NiCoSi$_2$ [No. 4] by DFT-PBEsol -> formation energy -0.6 eV per atom
NbZrCN [No. 25] by PET-OMat-S (machine-learned potential) -> formation energy -1.1 eV per atom